r2SCAN predicts that PtPdMg2 (space group I4/mmm) has a net magnetic moment of 0.0 μB per atom.

r2SCAN gives CsHTe·H2O (space group P1) a net magnetic moment of 0.0 μB per atom.